RPBE+D4 run on self-diffusion in the iridium crystal lattice (remark: the same calculation in r2SCAN missed its lab check) finished: vacancy formation energy Ev^f (Ir) = 2.53 eV, formation energy of the Ir self-interstitial atom (SIA) = 10.36 eV
RPBE run on Ir self-diffusion along the coincidence interface of Ir(111) with N-terminated wurtzite AlN(000-1), commensurate 4:3 interface supercell, rotated 30°, AlN strained 1%/1% (remark: the same calculation in r2SCAN missed its lab check; an idealized interface) finished: vacancy formation energy Ev^f (Ir) = 1.52 eV, formation energy of the Ir self-interstitial atom (SIA) = 0.58 eV
DFT (PBEsol) run on Ir self-diffusion along the coincidence interface of Ir(111) with Si-terminated 3C-SiC(111), matched at 4:3 surface cells, rotated by 30°, SiC strained by 1.9% and 1.9% (remark: the same calculation in r2SCAN missed its lab check; an idealized interface) finished: vacancy formation energy Ev^f (Ir) = 1.52 eV, formation energy of the Ir self-interstitial atom (SIA) = 3.60 eV
RPBE run on Ir self-diffusion along the coincidence interface of Ir(111) with N-terminated TiN(111), commensurate 16:13 interface supercell, rotated 13.9°, TiN strained 0.8%/0.8% (remark: the same calculation in r2SCAN missed its lab check; an idealized interface) finished: vacancy formation energy Ev^f (Ir) = 0.44 eV, formation energy of the Ir self-interstitial atom (SIA) = 0.26 eV